Computed values

We ran PBE on wurtzite ZnSe [P63mc] and found that its calculated Eg^dir is 1.410 eV. Measurements on it find a band gap of 2.83 eV (wurtzite, 300 K).

When In10GaSn [C2] is calculated with r2SCAN, the density of electronic states g(E) within roughly 0.4 eV on either side of the Fermi level is 0.446 states/eV per atom.

We ran rev-vdW-DF2 on TaWSe2Te2 [P3m1] ((0001) in-plane biaxial strain of +3%) and found that its density of electronic states g(E) within roughly 0.2 eV on either side of the Fermi level is 0.524 states/eV per atom and its average of the two in-plane principal stresses (tension taken as positive) is 4.610 GPa.

When cubic PbZrO3 [Pm-3m] is calculated with B3LYP, the calculated electronic band gap is 3.9 eV.

When LiAgSe [P4/nmm] is calculated with MACE-MPA-0 (machine-learned potential), the cell volume per atom is 18 Å^3/atom.

We ran r2SCAN on Ge3C [C2/m] ((010) in-plane biaxial strain of -1%) and found that its unit-cell edge length a is 7.246 Å, its lattice constant b is 7.374 Å, its lattice parameter c is 6.077 Å, its density is 5.766 g cm⁻³, its average nearest-neighbor distance ⟨dNN⟩ is 1.926 Å and its shortest bond length from Ge to its first coordination sphere is 2.023 Å.

When a two-dimensional structure of CuBr (keeping the CuI lattice) is calculated with SCAN, the conduction band minimum below the vacuum level is 3.6 eV.

We ran MACE-MPA-0 (machine-learned potential) on In2GaAlS6 [R3] and found that its G_Hill is 16.89 GPa, its Young's modulus (Voigt–Reuss–Hill average) is 46.96 GPa, its elastic constant C11 is 118.7 GPa, its elastic constant C12 is 71.25 GPa, its elastic constant C13 is 39.29 GPa and its elastic constant C33 is 111.4 GPa.